DFT results

r2SCAN meta-GGA run on ordered Mg2.5Zn0.5Au2 [P4/mmm, #123] finished: average net Bader charge per Mg atom = 1.61 e, average net Bader charge per Au atom = -1.70 e, average net Bader charge per Zn atom = -1.25 e
r2SCAN meta-GGA run on YCo9Si4 [I4/mcm, #140] finished: average net Bader charge per Y atom = 1.83 e, average net Bader charge per Co atom = -0.27 e, average net Bader charge per Si atom = 0.16 e